## wurtzite ZnO, vanadium atom occupying a Zn lattice site, charge +1, spin 1, about C3v symmetry, nucleus: O with 1 V at 1.92 Å and 3 Zn at 2.02 Å, 1.92 Å from the atom with the most spin
HSE06 results
a_iso(¹⁷O): 2.61 MHz
¹⁷O dipolar hyperfine coupling T (A∥ = a_iso + 2T): 2.11 MHz
eQV_zz/h at the ¹⁷O nucleus: 0.06 MHz
net unpaired spin inside the atomic Voronoi polyhedron: 0.034 electrons
s-orbital spin population in the atom's PAW sphere: -0.001 electrons
p-projected spin magnetization within the atom's PAW sphere: 0.009 electrons

## beta-Ga2O3, Hf–Fe complex (Hf_Ga–Fe_Ga), charge +1, spin 5/2, on the Ga site with 6 O at a mean 2.00 Å and the Ga site with 6 O at a mean 2.00 Å, about C1 symmetry, nucleus: O with 3 Ga at 1.87 to 2.09 Å and 1 Fe at 2.05 Å, 2.05 Å from the atom with the most spin
r2SCAN on HSE06 geometries results
remark: in a test radical the isotropic part was over 25% off the all-electron value
a_iso(¹⁷O): -12.2 MHz
¹⁷O dipolar hyperfine coupling T (A∥ = a_iso + 2T): -3.05 MHz

## monoclinic HfO2 in P21/c, Si on Hf's site next to Si on Hf's site, charge +1, spin 1/2, about C1 symmetry, nucleus: O with 3 Hf at 2.07 to 2.17 Å and 1 O at 2.13 Å, 2.13 Å from the atom with the most spin
PBEsol on HSE06 geometries results
a_iso(¹⁷O): -51.1 MHz
¹⁷O dipolar hyperfine coupling T (A∥ = a_iso + 2T): -66.1 MHz
eQV_zz/h at the ¹⁷O nucleus: -5.44 MHz
net unpaired spin inside the atomic Voronoi polyhedron: 0.418 electrons

## quartz (SiO2) in P3221, trigonal, Sn–S complex (Sn_Si–S_O), charge -1, spin 1/2, about C1 symmetry, nucleus: O with 2 Si at 1.60 to 1.62 Å, 4.34 Å from the atom with the most spin
HSE06 results
a_iso(¹⁷O): -5.39 MHz
¹⁷O dipolar hyperfine coupling T (A∥ = a_iso + 2T): -1.25 MHz
eQV_zz/h at the ¹⁷O nucleus: -4.53 MHz
asymmetry parameter η: 0.60
net unpaired spin inside the atomic Voronoi polyhedron: 0.007 electrons
s-orbital spin population in the atom's PAW sphere: 0.001 electrons

## baddeleyite (ZrO2), Li atom occupying a Zr lattice site, charge -2, spin 1/2, about C1 symmetry, nucleus: O with 3 Zr at 2.03 to 2.18 Å, 2.85 Å from the atom with the most spin
PBEsol on HSE06 geometries results
remark: this charge is never the stable one
a_iso(¹⁷O): -4.02 MHz
¹⁷O dipolar hyperfine coupling T (A∥ = a_iso + 2T): -8.95 MHz
eQV_zz/h at the ¹⁷O nucleus: -1.12 MHz
net unpaired spin inside the atomic Voronoi polyhedron: 0.056 electrons

## θ-Al2O3 in C2/m, F on O's site next to interstitial H, charge +1, spin 1/2, on the O site with 3 Al at a mean 1.83 Å, about C1 symmetry, nucleus: O with 1 H at 1.44 Å and 3 Al at 1.79 to 1.94 Å, 1.44 Å from the atom with the most spin
HSE06 results
remark: this charge is never the stable one
a_iso(¹⁷O): -163 MHz
¹⁷O dipolar hyperfine coupling T (A∥ = a_iso + 2T): -36.5 MHz
eQV_zz/h at the ¹⁷O nucleus: 1.07 MHz
asymmetry parameter η: 0.80
net unpaired spin inside the atomic Voronoi polyhedron: 0.222 electrons
s-orbital spin population in the atom's PAW sphere: 0.019 electrons

## cubic Y2O3 in Ia-3, F on O's site next to F on O's site, charge +1, spin 1/2, about C1 symmetry, nucleus: O with 4 Y at 2.22 to 2.33 Å, 4.23 Å from the atom with the most spin
PBEsol on HSE06 geometries results
remark: this charge is never the stable one
a_iso(¹⁷O): -11.6 MHz
¹⁷O dipolar hyperfine coupling T (A∥ = a_iso + 2T): -1.68 MHz
eQV_zz/h at the ¹⁷O nucleus: -0.61 MHz
net unpaired spin inside the atomic Voronoi polyhedron: 0.039 electrons

## HfZrO4 in Pc, S on O's site, polar orthorhombic phase, Hf and Zr in alternate (001) planes, charge +3, spin 1/2, on the O site with 2 Hf and 1 Zr at a mean 2.11 Å, about C1 symmetry, nucleus: O with 2 Hf at 2.01 to 2.14 Å and 2 Zr at 2.23 to 2.33 Å, 4.15 Å from the atom with the most spin
DD-PBE0 on HSE06 geometries results
remark: this charge is never the stable one
a_iso(¹⁷O): -4.16 MHz
¹⁷O dipolar hyperfine coupling T (A∥ = a_iso + 2T): -3.03 MHz
eQV_zz/h at the ¹⁷O nucleus: -1.48 MHz
net unpaired spin inside the atomic Voronoi polyhedron: 0.017 electrons

## bixbyite In2O3 in Ia-3, cubic, As atom occupying an O lattice site, charge +2, spin 1/2, about C1 symmetry, nucleus: O with 4 In at 2.12 to 2.25 Å, 2.95 Å from the atom with the most spin
PBEsol on HSE06 geometries results
remark: this charge is never the stable one
a_iso(¹⁷O): -12.9 MHz
¹⁷O dipolar hyperfine coupling T (A∥ = a_iso + 2T): -9.52 MHz
eQV_zz/h at the ¹⁷O nucleus: 1.99 MHz
net unpaired spin inside the atomic Voronoi polyhedron: 0.062 electrons

## tetragonal TiSrO3 in I4/mcm, tetragonal, Os atom occupying a Ti lattice site, charge -1, spin 1/2, about C4h symmetry, nucleus: O with 1 Ti at 1.90 Å, 1 Os at 1.99 Å and 2 Sr at 2.70 Å, 1.99 Å from the atom with the most spin, mean of 4 alike
DD-PBE0 on HSE06 geometries results
remark: some of the distortion may be the host's own
a_iso(¹⁷O): -0.66 MHz
¹⁷O dipolar hyperfine coupling T (A∥ = a_iso + 2T): -6.98 MHz
eQV_zz/h at the ¹⁷O nucleus: -3.08 MHz
net unpaired spin inside the atomic Voronoi polyhedron: 0.060 electrons

## periclase (MgO), Ga–B complex (Ga_Mg–B_Mg), charge +1, spin 1/2, about Cs symmetry, nucleus: O with 1 B at 1.53 Å and 5 Mg at 2.09 to 2.40 Å, 1.53 Å from the atom with the most spin, mean of 2 alike
HSE06 results
remark: this charge is never the stable one
a_iso(¹⁷O): -62.5 MHz
¹⁷O dipolar hyperfine coupling T (A∥ = a_iso + 2T): -6.14 MHz
eQV_zz/h at the ¹⁷O nucleus: -4.27 MHz
asymmetry parameter η: 0.07
net unpaired spin inside the atomic Voronoi polyhedron: 0.044 electrons
s-orbital spin population in the atom's PAW sphere: 0.006 electrons

## rutile (TiO2), Mg–Mg complex (Mg_Ti–Mg_Ti), charge -1, spin 1/2, about C1 symmetry, nucleus: O with 1 O at 1.32 Å, 2 Mg at 2.03 to 2.25 Å and 1 Ti at 2.56 Å, 1.32 Å from the atom with the most spin
r2SCAN on HSE06 geometries results
remark: this charge is never the stable one; in a test radical the isotropic part was over 25% off the all-electron value
a_iso(¹⁷O): -60.0 MHz
¹⁷O dipolar hyperfine coupling T (A∥ = a_iso + 2T): -76.1 MHz